{"compound": "tetragonal silver indium sulfide(110) slab", "system": "8.2 Å slab", "measured": "bulk AgInS2 (chalcopyrite, I-42d): band gap 1.9 eV (298 K, low-temperature form)", "method": "HSE06@PBE", "calculated band gap [eV]": 2.19}
{"compound": "B₂Li₄Pd₃Pt₃", "space_group": "#4", "system": "neutral Li_Pt center (site 1 of 3), pure-element reservoirs, 24-atom supercell", "method": "LDA", "remark": "doubtful: it includes the strain energy of another functional's geometry", "defect formation energy [eV]": 0.29}
{"compound": "BiMgSbY", "space_group": "#129", "method": "GGA-PBE", "remark": "doubtful", "density of states within about 0.4 eV of the Fermi level [states/eV per atom]": 0.484}
{"compound": "PbSSeZn(112̄0) slab", "space_group": "#156", "system": "7.9 Å slab", "method": "LDA", "remark": "doubtful: the cells may differ in a second way, such as a distortion that only some of them made, so their differences needn't come from the stated change", "surface energy [J/m²]": 0.28}
{"compound": "C₃Si₅", "space_group": "#6", "system": "neutral v_C center (site 2 of 3), 32-atom simulation cell", "method": "GGA-PBEsol", "density of states within about 0.4 eV of the Fermi level [states/eV per atom]": 0.152}
{"compound": "Sc6Ga2BAl3N12", "space_group": "P31m", "method": "GGA-PBEsol", "energy of mixing from Sc2GaAlN4 and Sc2BAlN4 in the P3m1 structure [meV/atom]": -20.32}
{"compound": "tin dioxide (SnO₂)", "system": "(100) surface slab, thickness: approx. 11 Å", "method": "HSE", "calculated smallest direct gap [eV]": 2.475}
{"compound": "ordered W₀.₂Mo₀.₈C", "space_group": "#38", "method": "r²SCAN", "density of states within about 0.4 eV of the Fermi level [states/eV per atom]": 0.189}